When AlInCu (Ima2) is calculated with DFT-LDA (remark: doubtful: it includes the strain energy of another functional's geometry), the energy of mixing ΔE_mix (reference states: Al2Cu and In2Cu, both in space group I4/mcm) is 61.53 meV/atom.